First-principles data

| formula | system | method | remark | shortest Ga-O bond distance [Å] | longest Ga-O bond distance [Å] | shortest surface–adsorbate Ga–F distance [Å] | distance from Ga to its farthest bonded F neighbour in the adsorbate [Å] |
|---|---|---|---|---|---|---|---|
| bare β-Ga2O3(010) | surface Ga atom (bonded to 2 O, and to 2 F of the adsorbate; 0.2 Å below the adsorbate-free surface's top heavy atom) beside reacted NF3 (split into NO (with O from the slab, with no bond to the surface) and 3 × F (on Ga)), coverage 0.73 per nm² | r²SCAN+rVV10 | the surface is metastable, as it has a lower form; other products may be lower | 1.79 | 1.81 | 1.85 | 1.89 |